Calculated properties

According to MS2, a sheet of VCrBr₅Cl (remark: doubtful) has a CBM depth below vacuum of 5.1 eV.
According to DFT (PBE), YSc₄AlN₆ (Cm) (remark: doubtful) has a mean clamped-ion dielectric constant of 10.41 and an isotropically averaged refractive index n(λ → ∞) of 3.226.
According to HSE03, Sc₂InGaAl₂N₆ (Amm2) (remark: doubtful: it includes the strain energy of another functional's geometry) has an enthalpy of mixing ΔH_mix from the I4mm end members ScInAlN₃ and ScGaAlN₃ of 16.18 meV per atom.
According to DFT (PBEsol), a Nb substitutional on Hf (site 2 of 2) in Hf₂ZrS₃Se₃ (P3m1) (12.5% Nb substitution) has a total spin moment m_s of the cell of 1 μB and a maximum local spin moment of 0.610 μB.
According to DFT (PBEsol), PdNiSi₂ (Pmn2₁) has a cell volume per atom of 13 A^3/atom.
At the DFT (PBEsol) level, rhombohedral bismuth ferrite (R3c) shows a maximum local spin moment of 3.635 μB. In the lab, BiFeO3 (R3c) shows an ordered moment of 3.7 μB (perovskite, for Fe, neutron diffraction).
According to HSE06@PBE, a (10-10)-oriented surface of KAgBr₂ (P-3m1) (3.7 Å thick film) has a calculated lowest direct band-gap energy E_dir of 3.712 eV.
At the DFT (PBE) level, a (10-10)-oriented surface of 2H-zinc sulphide (6.7 Å thick film) shows a CBM depth below vacuum of 3.7 eV. Experiment gives ZnS (phase not stated) an electron affinity of 3.9 eV (300 K).
At the PET-OMat-S+D3(BJ) (machine-learned potential) level, the (11-20) surface of TiSiC2 (P63mc) (8.1 Å film) shows a surface formation energy of 2.3 J/m².
According to DFT (LDA), a sheet of PbBr2 (Cmce) (3 layers) has a cleavage energy E_cl of 0.1 J/m².
According to DFT (PBE), a neutral Sn antisite on the Pt site in hexagonal PtSn (supercell of 32 atoms, under tin-rich conditions) has an energy of formation of 1.0 eV.
According to DFT (PBEsol), Fe₂TeSe (R-3m) (remark: doubtful) has a N(E) within ~0.2 eV of E_F of 1.176 states/eV per atom and a ⟨v_F⟩ of 2.294 10⁵ m/s.